| compound | case | method | TS distance between the Al and H atoms that become bonded [Å] | d(C–H) at the TS (bond cleaved) [Å] | d(Al–O) at the TS (bond cleaved) [Å] | lower-bound estimate of the transition structure's imaginary frequency [cm-1] |
|---|---|---|---|---|---|---|
| α-cristobalite SiO2(101) terminated by 4.9 non-geminal single silanol groups per nm² | reaction O-AlMe(OiPr)* → O-AlHMe* + Me2C=O (β-hydride elimination; following O-H* + AlMe2(OiPr) → O-AlMe(OiPr)* + CH4; the grafted Al is bonded to one O and one OH of the surface), surface supercell of 1.63 nm² | r2SCAN+rVV10 | 1.65 | 2.03 | 1.87 | 292 |